DFT results

Boltzmann equation in r2SCAN, with Si's mass set to 65.4 run on chalcopyrite zinc silicon diarsenide, temperature: 300, grain: 20, mass of: Si, mass: 65.4 finished: average lattice thermal conductivity at room temperature for a grain size of 20 nm (BTE, r2SCAN, atomic mass of one element modified) = 3.94 W/mK
Boltzmann equation in r2SCAN, with Hf's mass set to 118.7 run on orthorhombic Ca₃Hf₂O₇ (Cmc2₁), temperature: 300, grain: 20, mass of: Hf, mass: 118.7 finished: average lattice thermal conductivity at room temperature for a grain size of 20 nm (BTE, r2SCAN, atomic mass of one element modified) = 2.14 W/mK
Boltzmann equation in r2SCAN, with Mg's mass set to 65.4 run on zinc-blende magnesium sulphide, temperature: 300, grain: 20, mass of: Mg, mass: 65.4 finished: average lattice thermal conductivity at room temperature for a grain size of 20 nm (BTE, r2SCAN, atomic mass of one element modified) = 5.60 W/mK
Boltzmann equation in r2SCAN+rVV10, with P's mass set to 74.9 run on chalcopyrite MgSnP₂, temperature: 300, grain: 20, mass of: P, mass: 74.9 finished: average lattice thermal conductivity at room temperature for a grain size of 20 nm (BTE, r2SCAN, atomic mass of one element modified) = 3.04 W/mK
Boltzmann equation in r2SCAN, with Sn's mass set to 72.6 run on chalcopyrite ZnSnP2 (I-42d), temperature: 300, grain: 20, mass of: Sn, mass: 72.6 finished: average lattice thermal conductivity at room temperature for a grain size of 20 nm (BTE, r2SCAN, atomic mass of one element modified) = 4.62 W/mK
Boltzmann equation in r2SCAN+rVV10, with Zn's mass set to 24.3 run on cubic zinc telluride, temperature: 300, grain: 20, mass of: Zn, mass: 24.3 finished: average lattice thermal conductivity at room temperature for a grain size of 20 nm (BTE, r2SCAN, atomic mass of one element modified) = 4.27 W/mK
Boltzmann equation in r2SCAN, with Mg's mass set to 65.4 run on magnesium metagermanate ilmenite, temperature: 300, grain: 20, mass of: Mg, mass: 65.4 finished: average lattice thermal conductivity at room temperature for a grain size of 20 nm (BTE, r2SCAN, atomic mass of one element modified) = 4.82 W/mK
Boltzmann equation in r2SCAN, with S's mass set to 79 run on sphalerite (zinc(II) sulfide), temperature: 300, grain: 20, mass of: S, mass: 79.0 finished: average lattice thermal conductivity at room temperature for a grain size of 20 nm (BTE, r2SCAN, atomic mass of one element modified) = 6.10 W/mK
Boltzmann equation in r2SCAN, with Ti's mass set to 178.5 run on Sr4Hf3TiO12 (P-1), temperature: 300, grain: 20, mass of: Ti, mass: 178.5 finished: average lattice thermal conductivity at room temperature for a grain size of 20 nm (BTE, r2SCAN, atomic mass of one element modified) = 2.08 W/mK
Boltzmann equation in r2SCAN, with Zn's mass set to 24.3 run on wurtzite-derived Zn₃MoN₄, temperature: 300, grain: 20, mass of: Zn, mass: 24.3 finished: average lattice thermal conductivity at room temperature for a grain size of 20 nm (BTE, r2SCAN, atomic mass of one element modified) = 6.25 W/mK